First-principles data

vdW-DF2 gives V2Ir3Zn (space group P4/mmm) (at 1.5 GPa) a density of states within about 0.2 eV of the Fermi level of 1.062 states/eV per atom.
HISS+SOC predicts that Ag₂Sn₅ (space group C2/m, No. 12) has a density of states within about 0.2 eV of the Fermi level of 0.339 states/eV per atom.
evGW0@r2SCAN gives Sc2VAsO8 (space group Amm2) (+2.25% biaxial strain in the (001) plane, other dimensions held) a calculated band gap of 6.29 eV.
r2SCAN gives MgPd₃Cu₂ (space group P3̄m1, No. 164) (+3% biaxial strain in the (10-10) plane) a lattice constant c of 5.406 Å, a density of 9.095 g/cm³, a mean distance to the nearest neighbour of 2.592 Å, a shortest distance from Cu to its first shell of neighbours of 2.583 Å, a longest distance from Cu to its first shell of neighbours of 2.766 Å and a strain normal to the (10-10) plane of -2.622 %.
r2SCAN+D3(BJ) predicts that Nb₃TeI₇ (space group P3m1, No. 156) has a lattice constant a of 7.667 Å, a lattice constant c of 6.947 Å, a density of 6.079 g/cm³, a mean distance to the nearest neighbour of 2.808 Å, a shortest distance from Nb to its first shell of neighbours of 2.707 Å and a longest distance from Nb to its first shell of neighbours of 3.057 Å.
r2SCAN predicts that Rb₂CdPbTe₄ (space group P4₂/mcm, No. 132) has a volume of 36.8 Å³ per atom.
HSE03 gives Ba₂Ag₄InSi₃ (space group P4̄m2, No. 115) a calculated band gap of 0.00 eV.
r2SCAN predicts that Mg₂Zn₅Se₂Te₅ (space group R3m, No. 160) has a calculated band gap of 1.06 eV.
mBEEF predicts that Ag₂CoSnS₄ (space group I4̄, No. 82) has a net magnetic moment of 0.00 μB per atom.
SevenNet-0 (machine-learned potential) predicts that rock-salt ScSe (space group Fm3̄m, No. 225) (-4.5% biaxial strain in the (111) plane) has an energy relative to the unstrained cell of 19.70 meV/atom and a mean in-plane stress, positive in tension of -3.585 GPa.
PET-OMAD-S (machine-learned potential) gives Pd₃Cd (space group Pm3̄m, No. 221) a volume of 15.5 Å³ per atom.
SOGGA predicts that PtCo₅Al₆ (space group Cmmm, No. 65) (at 8 GPa) has a volume of 11.3 Å³ per atom.
MN15-L predicts that tetragonal SrCuO₂ (-3.6% biaxial strain in the (100) plane, other dimensions held) has a density of states within about 0.2 eV of the Fermi level of 0.159 states/eV per atom and a mean Fermi velocity of 7.426 10⁵ m/s.
rev-vdW-DF2 gives TeAsBr (space group P3m1, No. 156) a hole mass (harmonic mean over directions) of 0.586 m_e, a shear modulus (Hill average) of 17.59 GPa, a Young's modulus (Hill average) of 43.86 GPa, an energy relative to the C2/m structure of -33.53 meV/atom and a Poisson's ratio (Hill average) of 0.247.
PBEsol predicts that HfNi4S4 (space group I-42m) (+0.5% biaxial strain in the (110) plane) has a density of states within about 0.2 eV of the Fermi level of 0.819 states/eV per atom, an energy relative to the unstrained cell of 0.368 meV/atom and a mean in-plane stress, positive in tension of 0.722 GPa.
HSE12s gives B1 NpS (remark: doubtful: the cells may be in different spin or electronic states, so their differences needn't come from the stated change) a net magnetic moment of 1.80 μB per atom.